As$_3$AlN$_3$P [P3m1, No. 156] by PBEsol -> formation energy from the elements 0.2 eV per atom